| Compound | Case | Functional | Largest C-Mo-H angle [degrees] |
|---|---|---|---|
| gaseous MoH(CO)4⁺ | singlet, cation of: tetracarbonylhydridomolybdenum | ωB97X-D3(BJ) | 113 |